Calculated properties

When the band of the bend of OH bonded to Si (the lower in wavenumber of 2 such; 2 modes per cell) at the reacting site after the step O-H* + SiMe3(NEt2) → O-SiMe2(NEt2)* + CH4 on SiO2 (amorphous, surface OH: 4.1 nm⁻²) (1.5 nm² cell) is calculated with PBEsol (remark: not checked against measurements; one small patch, and a learned potential made the glass; the product may have lower forms; rough, from few k-points), the infrared intensity (per cell, summed over both in-plane directions) is 110 km/mol.